Crystal	System	Method	Remark	Lowest of the three N normal-mode frequencies in a rigid host [cm⁻¹]	Intermediate frequency among the three frozen-host vibrational modes of the nitrogen atom [cm⁻¹]	N vibrational frequency (highest of three modes, frozen lattice) [cm⁻¹]
atomic N on the Ti(0001) surface	1.9 N atoms/nm², most stable site	rev-vdW-DF2	magnetic, but relaxed without spin	325	440	586